First-principles data

formula, case, theory, remark, result
the reaction N2H4* → NH2NH* + H* on Ru(10-15) precovered with 8.9 NH per nm², 1.35 nm² cell, rev-vdW-DF2, this method missed its lab check on clean surfaces' barriers, "forward barrier E_a,fwd, referenced to the adsorbed reactant 0.69 eV; reverse reaction barrier with respect to separately adsorbed products 0.80 eV; E_TS(covered) − E_TS(clean), both relative to the gas phase 0.98 eV"
the reaction IrF* → Ir* + F* on Ir(111) precovered with 3.9 N per nm², 1.03 nm² cell, RPBE//rev-vdW-DF2, -, "forward barrier E_a,fwd, referenced to the adsorbed reactant 1.65 eV; reverse reaction barrier with respect to separately adsorbed products 0.46 eV; E_TS(covered) − E_TS(clean), both relative to the gas phase 0.78 eV"
CH3CH2OH(ad) → CH2CH2OH(ad) + H(ad) on Mo(110) with toluene precoverage 1.1 nm⁻², lateral cell area: 1.75 nm², r2SCAN+rVV10//rev-vdW-DF2, the same calculation in rev-vdW-DF2 missed its lab check on clean surfaces' barriers, "forward barrier E_a,fwd, referenced to the adsorbed reactant 0.73 eV; reverse reaction barrier with respect to separately adsorbed products 1.39 eV"
reaction AlH3(N(CH3)3)* → AlH3* + N(CH3)3* on Rh(111) carrying 11.9 preadsorbed Al per nm², lateral cell area: 1.01 nm², rev-vdW-DF2, "this method missed its lab check on clean surfaces' barriers; the barrier may be too high, as the path starts above the reactants' lowest state; the saddle has no imaginary mode on a rigid slab; the surface itself rearranges; the layer rearranges into a higher form than its reference, and a lower one may exist; the search may have missed a lower arrangement of the layer; the saddle is mainly another motion than the bond's breaking; further bonds break past the saddle", "forward barrier E_a,fwd, referenced to the adsorbed reactant 0.52 eV; E_TS − E(gas-phase reactant) -1.20 eV"